DFT results

K4HfSe4 (P42/nmc) / r²SCAN+rVV10 / nearest neighbours (Hf–Se) 2.50 Å / nearest neighbours (K–Se) 3.29 Å
CaIn₄ (Imma) / r²SCAN / nearest neighbours (In–In) 2.98 Å / nearest neighbours (Ca–In) 3.33 Å
MgIrAl2 (Cmcm) / r²SCAN / nearest neighbours (Ir–Al) 2.52 Å / nearest neighbours (Mg–Ir) 2.67 Å
Cu₁₅Zn₄In (P4/mmm) / r²SCAN / nearest neighbours (Cu–Cu) 2.55 Å / nearest neighbours (Cu–Zn) 2.55 Å / nearest neighbours (Cu–In) 2.60 Å
Tl₃CrSn₂Te₆ (C2/m) / r²SCAN+rVV10 / nearest neighbours (Cr–Te) 2.77 Å / nearest neighbours (Sn–Te) 3.04 Å / nearest neighbours (Tl–Te) 3.31 Å
osmium pentafluoride (P2₁/c) / r²SCAN+rVV10 / nearest neighbours (Os–F) 1.83 Å
K2NaNbOF5 (I4mm) / r²SCAN / nearest neighbours (Nb–O) 1.77 Å / nearest neighbours (Nb–F) 2.06 Å / nearest neighbours (Na–F) 2.22 Å / nearest neighbours (K–F) 2.87 Å
BaSn₂Sb₂ (I4/mmm) / r²SCAN+rVV10 / nearest neighbours (Sn–Sn) 2.94 Å / nearest neighbours (Sn–Sb) 3.05 Å / nearest neighbours (Ba–Sn) 3.45 Å
Pr₂(I₂O₆)(IO₃)₄ (P2₁/c) / r²SCAN / nearest neighbours (I–O) 1.81 Å / nearest neighbours (Pr–O) 2.43 Å
ZnCo₃(P₂O₇)₂ (P2₁/c) / r²SCAN+U / nearest neighbours (P–O) 1.50 Å / nearest neighbours (Co–O) 2.03 Å / nearest neighbours (Zn–O) 2.09 Å
Cu3Au2Zn4 (C2/m) / r²SCAN / nearest neighbours (Cu–Cu) 2.58 Å / nearest neighbours (Zn–Zn) 2.58 Å / nearest neighbours (Cu–Zn) 2.62 Å / nearest neighbours (Au–Zn) 2.67 Å
Nb6RhAl (Pm-3) / r²SCAN / nearest neighbours (Nb–Nb) 2.55 Å / nearest neighbours (Nb–Rh) 2.88 Å / nearest neighbours (Nb–Al) 2.89 Å
Sc3NiPt2 (P4/mmm) / r²SCAN / nearest neighbours (Sc–Ni) 2.76 Å / nearest neighbours (Sc–Pt) 2.83 Å
Sc₂HfSe₄ (Cmmm) / r²SCAN / nearest neighbours (Sc–Se) 2.68 Å / nearest neighbours (Hf–Se) 2.70 Å
ZrCuGeAs (P4/nmm) / r²SCAN / nearest neighbours (Cu–Ge) 2.46 Å / nearest neighbours (As–As) 2.71 Å / nearest neighbours (Zr–Ge) 2.85 Å
hexagonal barium zirconium selenide (P6₃/mmc) / r²SCAN+rVV10 / nearest neighbours (Zr–Se) 2.68 Å / nearest neighbours (Ba–Se) 3.58 Å